Simulation summary

| Crystal | Case | Theory | ∫(ρ↑ − ρ↓) dV over the atom's Voronoi cell [electrons] |
|---|---|---|---|
| monoclinic HfO2 | V_O-Ca_Hf, charge -1, spin 1/2, on the O site with 3 Hf at a mean 2.08 Å, about C1 symmetry, nucleus: Hf with 6 O at 2.03 to 2.22 Å, with the most spin | PBEsol on HSE06 geometries | 0.304 |